Computed values

HSE06//r2SCAN+rVV10 predicts that α-quartz SiO2(0001) with 9.7 F per nm² (remark: a thin slab's edges, which may be those of its other face) has a conduction band minimum relative to the vacuum level of -2.56 eV. RPBE gives a single Rh adatom on Rh(111) with a quarter monolayer of C (remark: not checked against measurements; the added element's arrangement is assumed) a hopping diffusion barrier in the easiest direction of 1.343 eV. HSE06 on r2SCAN geometries predicts that GaAs (F-43m) with Cd on 3.7% of the Ga sites (8.1×10²⁰ cm⁻³) (periodic array of neutral dopants, at the undoped r2SCAN lattice, no spin-orbit coupling) (remark: not checked against measurements) has a number of free holes per dopant of 1 and a calculated band gap of the undoped host of 1.318 eV. B3LYP-D4/C-PCM gives aqueous-phase Si–N bond cleavage by H2O, aided by F⁻, in the SiN_x model cluster SiF₃-NHSiH₃ (3 further explicit waters, etchant at 1 mol/L, associative path) (remark: this method missed its lab check; another path, with a much lower barrier, may be taken instead; ωB97M-V's Si-N barriers are far below those from measured etch rates) a Gibbs energy rise at 25 °C (between the two points that set ωB97M-V's barrier) of 62.4 kJ/mol. DFT (PBEsol) predicts that In-doped wurtzite GaN with In on 33.3% of cation sites ((0001) film at +2% biaxial strain, one quasi-random Ga32In16N48 cell) (remark: not checked against measurements) has an electromechanical coupling kt² of 4.2 %. harmonic transition-state theory on rev-vdW-DF2 predicts that C₂H₄* + O* → CH₂CH* + OH* on Ir(111) (remark: this method missed its lab check on barriers) has a log10 of the forward rate constant in s⁻¹ (200 °C, per site at unit coverages) of 0.9, a log10 of the forward rate constant in s⁻¹ (300 °C, per site at unit coverages) of 3.0, a log10 of the forward rate constant in s⁻¹ (400 °C, per site at unit coverages) of 4.5 and a log10 of the backward rate constant in s⁻¹ (300 °C, per site at unit coverages) of 3.7. scalar-relativistic PBE0 gives the sodium–strontium neutral-atom pair in isolation (lowest electronic state found, relative to the separate atoms) (remark: not checked against measurements) an interaction energy (0.2 Å apart) of 7994.5 eV, an interaction energy (0.25 Å apart) of 5011.7 eV, an interaction energy (0.3 Å apart) of 3278.3 eV, an interaction energy (0.35 Å apart) of 2234.6 eV, an interaction energy (0.4 Å apart) of 1586.1 eV and an interaction energy (0.45 Å apart) of 1166.8 eV. r2SCAN with half a core hole predicts that an O atom (of a hydroxyl; neighbours Zn at 2.11 Å (which has 4 O), In at 2.24 Å (5 O), Zn at 2.25 Å (4 O); H at 0.975 Å; 0.98 Å from the defect) at interstitial H (charge +1; as a hydroxyl; nearest metals Zn at 2.4 Å, Zn at 2.4 Å, Ga at 2.7 Å, In at 2.9 Å and Zn at 3.4 Å) in amorphous InGaZnO4 of low density (4.75 g/cm³) (1 eV broadening, energy scale calibrated to ZnO's measured peak) (remark: such values missed their lab check; a learned potential made the glass) has an onset of the O K-edge absorption (where the cross-section reaches 0.25 Mb) of 533.18 eV, a centroid of the O K-edge absorption (over 528 to 548 eV) of 539.59 eV, a peak energy of the O K-edge absorption (1st of 3 peaks) of 536.4 eV, a peak energy of the O K-edge absorption (2nd of 3 peaks) of 539.0 eV and a peak energy of the O K-edge absorption (3rd of 3 peaks) of 540.7 eV. PW6B95-D3(BJ)//ωB97X-D3(BJ) gives the reactant complex of the gas-phase reaction HN(CH3)2 + Si(O)(OSiH3)3 → CH3NHCH2 + Si(OH)(OSiH3)3 (doublet; second reactant: a molecular model of a non-bridging oxygen, which is an Si-O radical; surface modeled: silica) (remark: not checked against measurements) an enthalpy at 298 K relative to the separated reactants of -79.8 kJ/mol. HSE06 ΔSCF predicts that a Si atom (bonded to 4 O at 1.62 to 1.64 Å; 1.8 Å into the amorphous SiO2 from the Si/SiO2 interface at the channel's upper face) in a stack of Hf₀.₅Zr₀.₅O₂ on SiO₂/Si(001) (remark: atoms' shifts narrowly missed their lab check; one small model of the interface; the frozen core made Si's shifts 12% too large in test molecules; includes this model's interface dipole) has a core-level Si 2p binding-energy shift (relative to the mean line inside the Si) of 3.70 eV. r2SCAN+rVV10 on rescaled PBEsol geometries predicts that the A-type step on the (111) surface of NiSi₂ (fluorite structure, unreconstructed, terrace ending in a whole Si-Ni-Si layer, one layer high, from the vicinal (112) surface with terraces 8.8 Å wide, second lowest-energy edge termination in PBEsol at midway chemical potentials, whose least coordinated atom is Si with 5 neighbours, with 1 more Si atom per period than the crystal and its terraces would have) (remark: this method missed its lab check) has a step formation energy per period (chemical potentials midway between the pure elements' limits) of 1063 meV, a step formation energy per length (chemical potentials midway between the pure elements' limits) of 279.6 meV/Å, a step formation energy per period (Ni-rich, at pure Ni's chemical potential) of 1335 meV and a step formation energy per period (Si-rich, at pure Si's chemical potential) of 792 meV. CCSD(T)//ωB97X-D3(BJ) predicts that the reaction RhOBr₂(g) + e⁻ → RhBr₂⁺(g) + O(g) + 2e⁻ (remark: not checked against measurements; some of this molecule's thresholds have a large triples correction; a ground state's spin is unsure) has a thermochemical threshold energy at 0 K of 13.29 eV. r2SCAN+rVV10 predicts that La-doped wurtzite Al₀.₆₇Sc₀.₃₃N with La on 16.7% of cation sites ((0001) film at -2% biaxial strain, one quasi-random Al24Sc16La8N48 cell, uniform polarization reversal through the layered hexagonal structure) (remark: not checked against measurements) has a switching barrier of 337.4 meV per formula unit, an energy of the reversed state relative to the start, with the dopants left in place of 0.7 meV per formula unit and a spontaneous polarization (half the charge switched along c) of 106.9 μC/cm². scalar-relativistic PBE0 predicts that the boron–cadmium neutral-atom pair in isolation (lowest electronic state found, relative to the separate atoms) (remark: not checked against measurements) has an interaction energy (1.5 Å apart) of 5.181 eV, an interaction energy (1.6 Å apart) of 3.324 eV, an interaction energy (1.8 Å apart) of 1.036 eV, an interaction energy (2 Å apart) of 0.016 eV and an interaction energy (2.2 Å apart) of -0.373 eV. PBE0-D3(BJ) gives the gas-phase reaction TiCl3(SMe) → TiCl3 + SMe (remark: not checked against measurements) a bond dissociation enthalpy at 298 K of 252.3 kJ/mol and a reaction entropy at 298 K and 1 bar of 143 J/(mol K). PBE0-D3(BJ)//ωB97X-D3(BJ) gives gaseous MnO3Cl (name: chlorotrioxomanganese) (remark: not checked against measurements) an anion vertical detachment energy of 4.17 eV.